Calculated properties

RPBE-D3//r2SCAN+rVV10 run on InMe3 adsorbed on Si0.5Ge0.5(100)-(2×1), with one H on each dimer atom, coverage 0.82 per nm², reacted: split into InCH3 (on Ge) and 2 × CH3 (on Si), 2 In-C bonds opened (remark: not checked against measurements; one random arrangement of the alloy; other products may be lower) finished: E_ads for reactive adsorption from the gas phase (negative if exothermic) = -0.75 eV
ωB97M-V//r2SCAN+rVV10 run on MoCl5 adsorbed on dried amorphous SiO2, with strained, exposed Si and 1.4 free OH per nm², coverage 0.69 per nm², reacted: split into MoCl4 (on O) and Cl (on Si), 1 Mo-Cl bond opened (remark: the same calculation in r2SCAN+rVV10 missed its lab check; one small patch, and a learned potential made the glass; the surface is metastable, as it has a lower form; other products may be lower) finished: E_ads for reactive adsorption from the gas phase (negative if exothermic) = -3.22 eV
RPBE-D3//r2SCAN+rVV10 run on adsorption system of CF on hydroxylated ZrO2(-111) (monoclinic phase), 4.5 bridging OH nm^-2, coverage 0.75 per nm², reacted: split into CO (with O from the surface, on Zr) and F (on Zr), 1 C-F bond opened (remark: not checked against measurements; other products may be lower) finished: E_ads for reactive adsorption from the gas phase (negative if exothermic) = -3.46 eV
vdW-DF2 run on HF adsorbed on bare cubic TaN(100), distorted, coverage 0.65 per nm², reacted: split into F (on Ta) and H (on Ta), 1 F-H bond opened (remark: the same calculation in r2SCAN+rVV10 missed its lab check; the clean slab has a lower form in this method; the thin slab distorts; the surface is metastable, as it has a lower form) finished: E_ads for reactive adsorption from the gas phase (negative if exothermic) = -2.84 eV
r2SCAN+rVV10 run on SiHCl3 on clean RuAl(110), coverage 1.00 per nm², reacted: split into SiCl2 (on Ru), H (on Ru) and Cl (on Al and Ru), 1 Si-H and 1 Si-Cl bonds opened (remark: this method missed its lab check; other products may be lower) finished: E_ads for reactive adsorption from the gas phase (negative if exothermic) = -3.54 eV
HSE06-D3//r2SCAN+rVV10 run on OH on 4H-SiC(0001) terminated by one H atom per surface Si atom, coverage 1.02 per nm², reacted: OH2 (with H from the surface, unbound) (remark: not checked against measurements; other products may be lower) finished: E_ads for reactive adsorption from the gas phase (negative if exothermic) = -1.46 eV
r2SCAN+rVV10 run on ZrCl4 on the hydroxylated (-111) facet of monoclinic-phase HfO2 bearing both terminal (2.3 nm⁻²) and bridging (2.3 nm⁻²) OH, coverage 0.76 per nm², reacted: split into ZrCl3 (on Hf and O) and Cl (on Hf), 1 Zr-Cl bond opened (remark: not checked against measurements; other products may be lower) finished: E_ads for reactive adsorption from the gas phase (negative if exothermic) = -3.13 eV
vdW-DF2 run on Si(OEt)4 adsorbed on Mo(110), with half a layer of O in threefold hollows (2×1), coverage 0.89 per nm², reacted: split into SiC6H15O3 (on Mo and O) and C2H5O (on Mo), 1 Si-O bond opened (remark: not checked against measurements; other products may be lower) finished: E_ads for reactive adsorption from the gas phase (negative if exothermic) = -2.00 eV
r2SCAN+rVV10 run on HfCp(NMe2)3 adsorbed on bare bixbyite In2O3(111), coverage 0.56 per nm², reacted: split into HfC11H22N3 (on O) and H (on O), 1 C-H bond opened (remark: not checked against measurements; electrons probably enter the slab's conduction band, so it's sensitive to the cell and method; other products may be lower) finished: E_ads for reactive adsorption from the gas phase (negative if exothermic) = -1.90 eV
ωB97M-V//r2SCAN+rVV10 run on HBr adsorbed on hydroxylated α-Al2O3(0001), with 15.3 bridging OH per nm², coverage 0.73 per nm², reacted: split into Br (unbound) and H (on O), 1 Br-H bond opened (remark: not checked against measurements; other products may be lower) finished: E_ads for reactive adsorption from the gas phase (negative if exothermic) = -1.08 eV
vdW-DF2 run on CoCp2 adsorbed on bare Co(0001), coverage 1.19 per nm², reacted: split into CoC10H8 (on Co) and 2 × H (on Co), 2 C-H bonds opened (remark: the same calculation in r2SCAN+rVV10 missed its lab check; other products may be lower) finished: E_ads for reactive adsorption from the gas phase (negative if exothermic) = -0.51 eV
RPBE-D3//r2SCAN+rVV10 run on Si2Cl6 on the clean rutile SnO2(110) surface, coverage 0.78 per nm², reacted: split into SiOCl3 (with O from the surface, unbound), SiCl2 (on O) and Cl (on Sn), 1 Si-Si and 1 Si-Cl bonds opened (remark: not checked against measurements; electrons probably enter the slab's conduction band, so it's sensitive to the cell and method; depends on the slab's thickness; other products may be lower) finished: E_ads for reactive adsorption from the gas phase (negative if exothermic) = -4.59 eV
rev-vdW-DF2//r2SCAN+rVV10 run on Sn(NMe2)4 adsorbed on Ge(100)-(2×1), with one Cl on each dimer atom, coverage 0.78 per nm², reacted: split into SnC6H18N3Cl (with Cl from the surface, unbound) and C2H6N (on Ge), 1 Sn-N bond opened (remark: not checked against measurements; other products may be lower) finished: E_ads for reactive adsorption from the gas phase (negative if exothermic) = -1.16 eV
r2SCAN+rVV10 run on SF4 adsorbed on the clean C54 TiSi2(001) surface, coverage 0.64 per nm², reacted: split into S (on Si and Ti), 3 × F (on Ti) and F (on Si and Ti), 4 S-F bonds opened (remark: not checked against measurements; the thin slab distorts; the surface is metastable, as it has a lower form) finished: E_ads for reactive adsorption from the gas phase (negative if exothermic) = -12.44 eV
HSE06-D3//r2SCAN+rVV10 run on adsorbed SiCl4 on a bare β-Ga2O3 (010) surface, coverage 0.73 per nm², reacted: split into SiCl2 (on O) and 2 × Cl (on Ga), 2 Si-Cl bonds opened (remark: not checked against measurements; the surface is metastable, as it has a lower form; other products may be lower) finished: E_ads for reactive adsorption from the gas phase (negative if exothermic) = -5.42 eV
rev-vdW-DF2 run on SiCl4(ads) on clean Cu(100), coverage 0.99 per nm², reacted: split into SiCl3 (on Cu) and Cl (on Cu), 1 Si-Cl bond opened (remark: the same calculation in r2SCAN+rVV10 missed its lab check; other products may be lower) finished: E_ads for reactive adsorption from the gas phase (negative if exothermic) = -1.51 eV
rev-vdW-DF2//r2SCAN+rVV10 run on ClF3 on the clean rutile TiO2(110) surface, coverage 0.87 per nm², reacted: split into F2Cl (on O) and F (on Ti), 1 Cl-F bond opened (remark: not checked against measurements; depends on the slab's thickness; other products may be lower) finished: E_ads for reactive adsorption from the gas phase (negative if exothermic) = -1.62 eV
ωB97M-V//r2SCAN+rVV10 run on BCl3 on hydroxyl-covered wurtzite ZnO(0001), bridging OH density 5.6 nm⁻², coverage 0.92 per nm², reacted: split into BCl (on O) and 2 × Cl (on Zn), 2 B-Cl bonds opened (remark: not checked against measurements; the slab has an unscreened polarization field; other products may be lower) finished: E_ads for reactive adsorption from the gas phase (negative if exothermic) = -5.27 eV
HSE06-D3//r2SCAN+rVV10 run on SiH2I2 adsorbed on bare amorphous InGaZnO4, coverage 0.86 per nm², reacted: split into SiH2I (on O) and I (on Zn), 1 I-Si bond opened (remark: not checked against measurements; one small patch, and a learned potential made the glass; other products may be lower) finished: E_ads for reactive adsorption from the gas phase (negative if exothermic) = -3.54 eV
vdW-DF2 run on MeSO3H adsorbed on W(110), with half a layer of O in threefold hollows (2×1), coverage 0.88 per nm², reacted: split into CH4SO2 (on W) and O (on W), 1 S-O bond opened (remark: not checked against measurements; other products may be lower) finished: E_ads for reactive adsorption from the gas phase (negative if exothermic) = -2.70 eV
RPBE-D3//r2SCAN+rVV10 run on SiMe3Cl adsorbed on bare bixbyite Y2O3(111), coverage 0.52 per nm², reacted: split into SiC3H9 (on O and Y) and Cl (on Y), 1 Si-Cl bond opened (remark: not checked against measurements; other products may be lower) finished: E_ads for reactive adsorption from the gas phase (negative if exothermic) = -3.15 eV
r2SCAN+rVV10 run on RuCp2 adsorbed on bare TiN(111), ending in Ti, coverage 1.08 per nm², reacted: split into RuC10H8 (on Ti) and 2 × H (on Ti), 2 Ru-C and 2 C-H bonds opened (remark: this method missed its lab check; the slab's magnetism is unchecked; the slab's magnetism is probably much exaggerated; other products may be lower) finished: E_ads for reactive adsorption from the gas phase (negative if exothermic) = -7.01 eV
RPBE-D3//r2SCAN+rVV10 run on AlMe2Cl adsorbed on bare β-Si3N4(10-10), coverage 0.76 per nm², reacted: split into AlCH3 (on N), CH3 (on Si) and Cl (on Si), 1 Al-C and 1 Al-Cl bonds opened (remark: not checked against measurements; counts from the monomer, though the vapour can be largely dimers) finished: E_ads for reactive adsorption from the gas phase (negative if exothermic) = -6.86 eV
rev-vdW-DF2//r2SCAN+rVV10 run on SF6 adsorbed on bare Si(100), with buckled dimers (p(2×2)), coverage 0.85 per nm², reacted: split into SF3 (on Si) and 3 × F (on Si), 3 S-F bonds opened (remark: the same calculation in r2SCAN+rVV10 missed its lab check; other products may be lower) finished: E_ads for reactive adsorption from the gas phase (negative if exothermic) = -8.89 eV
rev-vdW-DF2 run on Si(nPr)Cl3 adsorbed on bare β-Mo2N(001), coverage 0.69 per nm², reacted: split into SiC3H7Cl2 (on Mo) and Cl (on Mo), 1 Si-Cl bond opened (remark: the same calculation in r2SCAN+rVV10 missed its lab check; the surface is metastable, as it has a lower form; other products may be lower) finished: E_ads for reactive adsorption from the gas phase (negative if exothermic) = -3.37 eV
RPBE run on Si2H6(ads) on clean Ti(0001), coverage 0.84 per nm², reacted: split into Si2H2 (on Ti) and 4 × H (on Ti), 4 Si-H bonds opened (remark: the same calculation in r2SCAN+rVV10 missed its lab check; may include a change of the slab's magnetic state; the slab's magnetism is unchecked) finished: E_ads for reactive adsorption from the gas phase (negative if exothermic) = -5.89 eV
rev-vdW-DF2//r2SCAN+rVV10 run on CO on an amorphous Si2N2O substrate functionalized with NH2 (1.7/nm²), OH (3.4/nm²) and NH (3.4/nm²), coverage 0.85 per nm², reacted: CH2NO (with NH2 from the surface, on Si) (remark: not checked against measurements; one small patch, and a learned potential made the glass; the surface is metastable, as it has a lower form; other products may be lower) finished: E_ads for reactive adsorption from the gas phase (negative if exothermic) = -0.44 eV
vdW-DF2 run on butanal adsorbed on Ru(0001), with a full layer of H in fcc hollows, coverage 0.99 per nm², reacted: C4H9O (with H from the surface, on Ru) (remark: not checked against measurements; other products may be lower) finished: E_ads for reactive adsorption from the gas phase (negative if exothermic) = -0.86 eV
RPBE-D3//r2SCAN+rVV10 run on MoOCl4 on clean Cu2O(111), coverage 0.81 per nm², reacted: split into MoOCl3 (on Cu and O) and Cl (on Cu), 1 Mo-Cl bond opened (remark: not checked against measurements; the surface is metastable, as it has a lower form; other products may be lower) finished: E_ads for reactive adsorption from the gas phase (negative if exothermic) = -4.39 eV
vdW-DF2 run on MgCp2 adsorbed on bare NiSi(010), in the setting Pnma, whose b is the shortest axis, coverage 0.89 per nm², reacted: split into MgC5H5 (on Ni) and C5H5 (on Ni and Si), 5 Mg-C bonds opened (remark: not checked against measurements; the thin slab distorts; the surface is metastable, as it has a lower form; other products may be lower) finished: E_ads for reactive adsorption from the gas phase (negative if exothermic) = -1.09 eV
rev-vdW-DF2 run on ZrCl4 on an initially clean (111) surface of CoSi2, topmost layers Si-Co-Si, coverage 0.91 per nm², reacted: split into ZrCl3 (on Co and Si) and Cl (on Co and Si), 1 Zr-Cl bond opened (remark: not checked against measurements; other products may be lower) finished: E_ads for reactive adsorption from the gas phase (negative if exothermic) = -1.37 eV
HSE06-D3//r2SCAN+rVV10 run on RuO4/freestanding 1L-MoS2 with V_S in the top S plane at a concentration of 1 per 16 sites of that plane, coverage 0.72 per nm², reacted: split into RuO3 (unbound) and O (on Mo), 1 Ru-O bond opened (remark: not checked against measurements; other products may be lower) finished: E_ads for reactive adsorption from the gas phase (negative if exothermic) = -3.49 eV